First-principles data

Within DFT (r2SCAN), monoclinic Ir$_{2}$Sc$_{2}$B [C2/m] is found to have an E$_{f}$ of -0.9 eV/atom.
Within DFT (r2SCAN), Mn5SiB2 [I4/mcm] is found to have an E$_{f}$ of -0.3 eV/atom.
Within DFT (r2SCAN), Ta3CN [P3m1] is found to have an E$_{f}$ of -0.8 eV/atom.
Cr2Cu5Ga3 [P4/mmm] was studied in DFT (r2SCAN), where its E$_{f}$ equals 0.0 eV/atom.